At the rev-vdW-DF2 level, the reaction SiHF* → SiH* + F* on Pt(111) (remark: the saddle has no imaginary mode on a rigid slab) shows a F–Si distance in the transition state, breaking bond of 4.51 Å, a net adsorbate charge at the transition state from Bader analysis of 0.87 e and a zero-point vibrational energy correction to the forward reaction barrier of -0.04 eV.